First-principles data

Crystal, System, Method, Remark, Core-level Hf 4f7/2 binding-energy shift (relative to Hf bonded to O and 11 C in gaseous Hf(MeCp)2Me(OMe)) [eV]
monoclinic HfO2(-111) hydroxylated to 2.3 bridged and 2.3 terminal OH groups/nm², "Hf atom (in C12H15HfO; bonded to O and 10 C, and to O of the surface) of the adsorbed product of the step O-Hf(MeCp)2(OMe)* + H2O → O-Hf(MeCp)2(OH)* + MeOH (earlier: Hf(MeCp)2Me(OMe) binds at O-H and loses Me as CH4), surface coverage 0.76 nm⁻²", HSE06 ΔSCF on r2SCAN+rVV10 geometries, not checked against measurements; the product may have lower forms; less sure for a transition metal in a compound, 0.51